Calculations on the (0 1 0) BeCdSe2 surface (#33) with r²SCAN yield an ionisation energy of 6.13 eV.
Calculations on BiSiTe3 (#162) with optB86b-vdW yield a V/N of 33.4 Å3/atom.
Calculations on Y2PI2 (#166) with r2SCAN+D4 yield a net magnetization of 0.00 Bohr magnetons per atom.
With r2SCAN+rVV10, we obtain for SnNi2Gd2 (#71) a ρ of 9.16 g/cm3, an energy relative to competing phases of 27 meV atom⁻¹, an atomisation energy per atom of 4.94 eV atom⁻¹ and a DOS at EF of 0.61 per eV per atom.
With r²SCAN, we obtain for orthorhombic SnCd2O4 a heat of formation of -1.55 eV atom⁻¹.
Calculations on the (2 1 0) FeMoSi surface (#62) with r²SCAN yield a work function of 4.77 eV.
With r²SCAN, we obtain for Pd2CaSi2 (#139) a heat of formation of -0.81 eV atom⁻¹.
Calculations on the (1 0 1) D022-Ga3Ti surface with r²SCAN yield a surface formation energy of 1.39 J m⁻².
Calculations on Y8Ge3Te4Se (#166) with r2SCAN+rVV10 yield a ρ of 5.82 g/cm3, an energy relative to competing phases of -8 meV atom⁻¹, an atomisation energy per atom of 5.30 eV atom⁻¹ and a DOS at EF of 0.26 per eV per atom.
With r2SCANh, we obtain for CsWN2 (Fd-3m) a calculated energy gap of 0.00 eV.
With r²SCAN, we obtain for the (0 0 1) SnHf3O8 surface (#1) a surface formation energy of 1.49 J m⁻².
With r2SCAN+rVV10, we obtain for Au2ZnF8 (#14) a ρ of 6.90 g/cm3, an energy relative to competing phases of -41 meV atom⁻¹ and an atomisation energy per atom of 3.09 eV atom⁻¹.
With r²SCAN, we obtain for Fe5Sn (Cmmm) a V/N of 13.2 Å3/atom.
Calculations on Al3CoTa2 (#166) with r²SCAN yield a V/N of 14.6 Å3/atom.
With r2SCAN+rVV10, we obtain for SnAg2Cl6 (#148) an elastic shear modulus of 10 GPa and an E of 25 GPa.
Calculations on Al8Cd7HgSb8Te8 (#1) with HSEsol yield a V/N of 31.0 Å3/atom.